Computed values

[LDA] YIn5AlN7 (R3m): theoretical Eg^dir = 0.731 eV
[HSE06] Rb2Al2Se3S (P1), at 4 GPa: theoretical Eg^dir = 4.204 eV
[PBEsol] C14H18Br2At2N2 (P-1), at 1.5 GPa: theoretical Eg^dir = 2.261 eV
[PBEsol] AgLiWO4 (I-4), at the lattice parameters of NaLiWO4: theoretical Eg^dir = 3.171 eV
[r2SCAN+D3(BJ)] C2Cl4N3Sb (Cmcm): theoretical Eg^dir = 1.932 eV
[HSE06] Sn3PtS7Te (R3m): theoretical Eg^dir = 1.093 eV
[LDA] Sc2In3YN6 (P3m1): theoretical Eg^dir = 1.473 eV
[GLLB-SC] SrCu2O2 (I41/amd): theoretical Eg^dir = 3.382 eV [experimental value: band gap 3.2 eV (p-type)]